Simulation summary

Q: What does DFT (PBEsol) give for orthorhombic MgTiCdGa [#47]?
A: The volume is 17.4 Å³ per atom.